First-principles data

## La3N2S (P-3m1), neutral N-site vacancy, 24-atom cell
HSE12s results
density of states within about 0.4 eV of the Fermi level: 0.313 states/eV per atom

## MnPd3Al4 (P4/mmm)
DFT (PBEsol) results
net moment: 0.17 μB per atom